First-principles data

r2SCAN, from the optical spectrum predicts that CaUPt2Ge2 (Pmn2_1) (wavelength: 633, thickness: 10) has a plasma energy of the free electrons of 1.37 eV. r2SCAN meta-GGA predicts that Zr4CN3 (R-3m) has a shear modulus of 166 GPa and a Young's modulus of 408 GPa. r2SCAN+U gives Li4Mn2Ti3V3O16 (P1) (remark: without LO-TO splitting) a highest zone-center phonon frequency of 793 cm-1. r2SCAN meta-GGA predicts that half-Heusler MgCuSb has a root-mean-square Fermi velocity of 5.91 10⁵ m/s, a plasma frequency along a of 2.22 eV, a plasma frequency along b of 2.22 eV and a plasma frequency along c of 2.22 eV.